DFT results

Within BEEF-vdW, a V_{In}^× center (site 2 of 7) in ordered In0.875Ga0.125Te0.25Se0.75 (space group No. 6) (supercell size: 32 atoms, reference: pure elements) (remark: doubtful: it includes the strain energy of another functional's geometry) is found to have a formation energy of 1.9 eV.
A V_{La}^× center in C1 Cr2 La1 Si2 (space group No. 123) (supercell size: 24 atoms, reference: pure elements) was studied in MACE-MPA-0 (machine-learned potential), where its formation energy equals 4.3 eV.
Within GGA-PBEsol, a Mo_{W}^× center in ordered W0.25Mo0.75 (space group No. 223) (supercell of 32 atoms, under tungsten-rich conditions) is found to have a formation energy of -0.1 eV.
Within GGA-PBEsol, a V_{Ni}^× center in As1 Ca1 Ni2 Si1 (space group No. 107) (supercell size: 25 atoms, reference: pure elements) is found to have a formation energy of 1.2 eV.